Simulation summary

HfSe$_{3}$ (hafnium triselenide) in P2$_{1}$/m, (001) in-plane biaxial strain of -3%, no out-of-plane cell relaxation by r²SCAN+D3(BJ) => mean density of states in a window of roughly ±0.2 eV centred on E$_{F}$ 0.090 states/eV per atom, strain energy per atom 20.72 meV per atom, average of the two in-plane principal stresses (tension taken as positive) -4.928 GPa
δ-titanium hydride in Fm$\bar{3}$m by LDA => mean density of states in a window of roughly ±0.2 eV centred on E$_{F}$ 0.555 states/eV per atom, mean carrier speed at the Fermi energy 1.974 10⁵ m/s